Simulation summary

YBi3Se6 in R-3 / DEVSIM, from AMSET on HSE06's bands (remark: with a gap too narrow to bar tunnelling) / NMOS drive current: 90 μA/μm
Y₂GeI₂ in R3̄m, #166 / DEVSIM, from AMSET on HSE06's bands (remark: with a gap too narrow to bar tunnelling) / NMOS drive current: 655 μA/μm
YBi₃S₆ in R3̄, #148 / DEVSIM, from AMSET on HSE06's bands (remark: with a gap too narrow to bar tunnelling) / NMOS drive current: 65.9 μA/μm